gas-phase dissociative electron attachment e⁻ + SiF2(OSiMe3) → SiF2⁻ + OSiMe3 | ωB97M-V//ωB97X-D3(BJ) (remark: not checked against measurements) | reaction threshold energy from thermochemistry at 0 K: 3.28 eV